Simulation summary

We ran PET-OMat-S (machine-learned potential) on RbSbTe2 [R-3m] (remark: without LO-TO splitting) and found that its highest Γ-point phonon frequency is 146 cm⁻¹.
We ran r²SCAN on Ge5C3 [No. 160] and found that its density of electronic states g(E) within roughly 0.2 eV on either side of the Fermi level is 0.138 states/eV per atom.
We ran GW (G₀W₀@PBE) on Al2Li [No. 225] and found that its calculated band gap is 0.00 eV.
We ran PET-MAD-S 1.6 (machine-learned potential) on Zn2AgCuRb2Se4 [No. 12] and found that its volume per atom is 26.9 Å³/atom.
We ran PBEsol on ordered HgSe0.75Te0.25 [No. 166] (remark: without LO-TO splitting) and found that its highest Γ-point phonon frequency is 133 cm⁻¹.
When Cu3Ca2Sb [No. 166] is calculated with TM, the calculated band gap is 0.00 eV.
When LaAg2Zn [R-3m] (on the lattice of SrAg2Zn) is calculated with r²SCAN, the nearest-neighbor distance averaged over all atoms is 2.865 angstrom and the La-site bond length averaged over the 14 nearest neighbours is 3.516 angstrom.
We ran PET-MAD-S 1.6 (machine-learned potential) on Ag [Fm-3m] (+2% uniaxial strain along [110], other dimensions held) and found that its E_strain is 2.638 meV per atom and its tension-positive uniaxial stress is 2.356 GPa.